Calculated properties

B3LYP run on tetragonal zircon BiVO4 [I41/amd], +2.4% uniaxial strain along [110] finished: calculated E_gap = 4.17 eV
rev-vdW-DF2 run on AlB3N4 [Pm] finished: average volume per atom = 7.6 A^3/atom
PBE run on Fe8Co5Ni3 [P2/m] finished: net spin moment = 2.04 μ_B/atom
PBEsol run on CoNi3Ge2Si2 [P4mm], under uniaxial strain of +0.8% in the [001] direction finished: average lateral strain = -0.253 %
PBEsol run on Co4Pd3Ni [Amm2] finished: maximum distance from Pd to its first-shell neighbors = 2.733 Å
PET-OMAD-S (machine-learned potential) run on CuPt-ordered Ga2PAs [R3m], under uniaxial strain of -2% in the [11-20] direction finished: strain-induced change in total energy = 3.111 meV atom⁻¹, applied uniaxial stress (σ > 0 for tension) = -2.307 GPa
PBEsol run on delta-Pd2Al3 [P-3m1], +3% biaxial strain parallel to (11-20) finished: strain perpendicular to the (11-20) plane = -2.446 %
rev-vdW-DF2 run on In3B5N8 [Pmm2] finished: mass density = 4.575 g/cm3, average nearest-neighbor distance ⟨d_NN⟩ = 1.545 Å, a-axis length = 5.514 Å, b-axis lattice constant = 6.045 Å, lattice parameter c = 5.559 Å, average nearest-neighbor distance at the 3-coordinate In site = 2.033 Å